Mn2Au4Cu3 (C2/m) by DFT-PBEsol -> cell volume per atom 14.5 Å³ per atom
double perovskite Sr2AlTaO6 (Fm-3m), +0.5% biaxial strain in the (110) plane by hybrid DFT (HSE06) -> calculated bandgap 4.75 eV
MgHf$_4$N$_5$ (Immm, no. 71) by HISS -> calculated bandgap 0.00 eV
IrRuZnGa (F$\bar{4}$3m, no. 216), ε$_{biax}$ = -2% in the (110) plane by PBEsol+DMFT -> maximum PM-phase persistent d-shell moment 0.216 Bohr magnetons, max. instantaneous d moment 1.429 Bohr magnetons, quasiparticle mass renormalisation 1.167
HNiOCl (Cm, no. 8), parallel magnetic moments by DFT-PBEsol -> total magnetic moment per atom 0.50 μB/atom
In$_2$GaAlN$_4$ (Imm2, no. 44), ε$_{biax}$ = +2% in the (001) plane by hybrid DFT (HSE06) -> maximum first-shell Al–neighbour separation r$_{max}$ 1.954 angstrom, ε$_⊥$ (normal to the (001) plane) -2.531 %
W$_2$Mo$_2$S$_5$Te$_3$ (P3m1, no. 156) by r2SCAN+D3(BJ) -> formation enthalpy -0.65 eV atom⁻¹
Mn$_5$Ga (Cmmm, no. 65), ε$_{biax}$ = +0.5% in the (001) plane by DFT-PBEsol -> unit-cell edge length a 3.836 angstrom, b 9.201 angstrom, c 3.800 angstrom, density 8.529 g/cc, mean nearest-neighbour distance 2.381 angstrom, minimum first-shell distance around Ga 2.508 angstrom